Crystal  Symmetry  Theory  Result
monoclinic SnIr2Ta2Si  Pm, #6  r²SCAN  electron mass (along [101]) 0.29 m_e; electron mass (along b) 0.33 m_e; electron mass (along [10−1]) 0.33 m_e
Rb2Sc2NpSe6  C2/m  r2SCAN+rVV10  electron mass (along a) 2.6 m_e; electron mass (along b) 3.9 m_e
monoclinic TiHfCa2N4  P2/m, #10  r²SCAN  electron mass (along b) 0.29 m_e; electron mass (at 2° from [101]) 0.31 m_e; electron mass (along [10−1]) 0.52 m_e
AgAlSnSe4  I-4  r2SCAN+rVV10  electron mass (in the ab plane) 0.18 m_e; electron mass (along c) 0.34 m_e
rhombohedral Hg2AgI  R3m, #160  r2SCAN+rVV10  electron mass (in the ab plane) 0.50 m_e; electron mass (along c) 2.4 m_e
Ca(ClO4)2·4H2O  P-1  r2SCAN+rVV10  electron mass (at 19° from the normal to the bc plane) 0.57 m_e; electron mass (at 16° from b) 0.59 m_e; electron mass (at 9° from the normal to the ab plane) 0.62 m_e
hexagonal KSrCO3F  P-6m2, #187  r²SCAN  electron mass (in the ab plane) 0.66 m_e; electron mass (along c) 0.56 m_e
orthorhombic AgK2H3  Cmce, #64  r²SCAN  electron mass (along c) 0.75 m_e; electron mass (along a) 0.89 m_e; electron mass (along b) 2.3 m_e
hexagonal TaLiSeS  P63mc, #186  r²SCAN  electron mass (in the ab plane) 0.62 m_e; electron mass (along c) 0.41 m_e
LiTlCaO3  P21/m  r²SCAN  electron mass (at 19° from the normal to the ab plane) 0.32 m_e; electron mass (along b) 0.39 m_e; electron mass (at 19° from a) 0.42 m_e
monoclinic YBa2NaTe4  P2/m, #10  r2SCAN+rVV10  electron mass (along b) 0.27 m_e; electron mass (along [101]) 0.30 m_e; electron mass (along [10−1]) 3.4 m_e
tetragonal Pd2TiMgSb2  I-42d, #122  r²SCAN  electron mass (in the ab plane) 0.91 m_e; electron mass (along c) 12 m_e